Calculated properties

Task: estimate the PET-OMat-S (machine-learned potential) result for a neutral vacant La site (next to 3 S and 3 Te) in rhombohedral La₈GeTe₄S₃ (space group R3̄m) (32-atom cell, from the pure elements).
Answer: defect formation energy 2.1 eV

Task: estimate the PBEsol result for a neutral vacant La site (7-fold site) in orthorhombic La₃SbO₇ (space group Cmcm) (44-atom cell, from the pure elements).
Answer: defect formation energy 13.8 eV

Q: What does OFR2 give for a neutral Zr-on-Ti antisite (site 5 of 5) in monoclinic ordered Zr₀.₂₅Ti₀.₇₅Si₀.₈₇₅Ge₀.₁₂₅ (space group Cm) (32-atom cell, from the pure elements) (remark: doubtful: it includes the strain energy of another functional's geometry)?
A: The defect formation energy is -0.4 eV.

Task: estimate the HSE06 result for a neutral vacant F site in trigonal MgCrF₆ (space group P312) (24-atom cell, from the pure elements) (remark: doubtful: it includes the strain energy of another functional's geometry).
Answer: defect formation energy 2.4 eV

Task: estimate the PBEsol result for a neutral Ba vacancy in BaIrGa2 (space group P63/mmc) (32-atom cell, from the pure elements).
Answer: defect formation energy 2.7 eV

Q: What does PET-OMat-S (machine-learned potential) give for a neutral vacant Hf site in hexagonal CaHfCu₄Al₂ (space group P6̄m2) (32-atom cell, from the pure elements)?
A: The defect formation energy is 2.1 eV.

Task: estimate the PBEsol result for a neutral Ga vacancy (site 2 of 5) in Ga5As2Sb3 (space group Cm) (30-atom cell, from the pure elements) (remark: doubtful: it relaxed to a cell whose proportions differ from the given one's by over 8%).
Answer: defect formation energy 2.6 eV

Q: What does r2SCAN+D4 give for a neutral vacant Te site in tetragonal BeGaAlTe₄ (space group I4̄) (35-atom cell, from the pure elements) (remark: doubtful: it includes the strain energy of another functional's geometry)?
A: The defect formation energy is 2.7 eV.

Q: What does PBEsol give for a neutral vacant Sc site in hexagonal Sc₂Co₃Pt (space group P6₃/mmc) (36-atom cell, from the pure elements)?
A: The defect formation energy is 3.1 eV.

Q: What does r2SCAN give for a neutral Zn interstitial in ScNiZn3 (space group Pm-3m) (30-atom cell, from the pure elements)?
A: The defect formation energy is 1.0 eV.

Task: estimate the SOGGA result for a neutral C interstitial in monoclinic Zr₄SiC₂ (space group P2₁/m) (28-atom cell, from the pure elements) (remark: doubtful: it includes the strain energy of another functional's geometry).
Answer: defect formation energy 0.3 eV

Task: estimate the PBEsol result for a neutral vacant Ir site in tetragonal Ir₂Zn₂B (space group P4/mbm) (40-atom cell, from the pure elements).
Answer: defect formation energy 1.7 eV

Q: What does r2SCAN+rVV10 give for a neutral vacant Zn site in orthorhombic ScZnCrO₄ (space group Imma) (28-atom cell, from the pure elements)?
A: The defect formation energy is 4.7 eV.

Task: estimate the PBEsol result for a neutral vacant Al site (site 2 of 4) in monoclinic Sc₃HfAl₈ (space group Cm) (36-atom cell, from the pure elements).
Answer: defect formation energy 2.1 eV

Q: What does r2SCAN give for a neutral Cu-on-Si antisite in hexagonal Sc₃Cu₄Si₂ (space group P6̄2m) (27-atom cell, from the pure elements)?
A: The defect formation energy is 1.8 eV.

Q: What does OFR2 give for a neutral Sc vacancy (14-fold site) in Mg5Sc3 (space group I4/mmm) (32-atom cell, Mg-rich) (remark: doubtful: it includes the strain energy of another functional's geometry)?
A: The defect formation energy is 1.2 eV.

Q: What does HSE06 give for a neutral Al-on-Pt antisite (5-fold site) in tetragonal LaPt₂AlSi (space group P4/nmm) (40-atom cell, from the pure elements) (remark: doubtful: it includes the strain energy of another functional's geometry)?
A: The defect formation energy is 1.8 eV.

Q: What does r2SCAN give for a neutral Zn-on-Pt antisite in cubic PtZn₃ (space group Pm3̄m) (32-atom cell, Pt-rich) (remark: doubtful)?
A: The defect formation energy is 2.3 eV.

Q: What does PBEsol give for a neutral vacant Mg site in cubic Ba₃MgO (space group Pm3̄m) (40-atom cell, from the pure elements)?
A: The defect formation energy is 0.8 eV.

Task: estimate the r2SCAN result for a neutral vacant F site in rhombohedral TlCrF₆ (space group R3̄) (32-atom cell, from the pure elements).
Answer: defect formation energy 3.9 eV

Task: estimate the HSE06 result for a neutral Ge-on-Si antisite (site 2 of 4) in monoclinic ordered Sn₀.₂₅Si₀.₂₅Ge₀.₅ (space group Cm) (32-atom cell, from the pure elements).
Answer: defect formation energy -0.1 eV

Q: What does PBEsol give for a neutral vanadium-on-Pd antisite (site 2 of 4) in tetragonal V₂Pd₉Bi (space group P4/mmm) (24-atom cell, from the pure elements)?
A: The defect formation energy is 0.4 eV.

Task: estimate the r2SCAN result for a neutral vacant Y site in tetragonal YTiIr₂Al (space group I4̄m2) (25-atom cell, from the pure elements).
Answer: defect formation energy 4.2 eV

Q: What does HSE06 give for a neutral Ru-on-P antisite in tetragonal YbRu₂P₂ (space group I4/mmm) (25-atom cell, from the pure elements) (remark: doubtful: it includes the strain energy of another functional's geometry)?
A: The defect formation energy is 4.0 eV.